First-principles data

[PBE+D3(BJ)] InGaSeTe [Cm], two-dimensional (2D) nanosheet, thickness of 3 layers: electron effective mass = 0.15 electron masses
[DFT-LDA] SnGe2Si5 [R3m], neutral Si interstitial, 32-atom cell, from the pure elements (remark: doubtful: it includes the strain energy of another functional's geometry): formation energy = 2.6 eV
[r2SCAN meta-GGA] CuO [P4₂/mmc], (101) surface, 5.1 Å thick film: work function = 5.6 eV; vs observed: CuO (C2/c): work function 5.34 eV (photoemission)
[DFT-LDA] Sb₃GaSe₄Te₂ [Cm], two-dimensional (2D) nanosheet, thickness of 2 layers (remark: doubtful): electron affinity = 4.5 eV